First-principles data

At the r2SCAN+rVV10 level, Cl2DyGdS2 (Pmm2, #25) shows a net moment without the 4f moments of Dy of 0.00 μB per formula unit.
At the r2SCAN level, EuDy2S4 (Pnma) shows a net moment without the 4f moments of Dy of 0.00 μB per formula unit.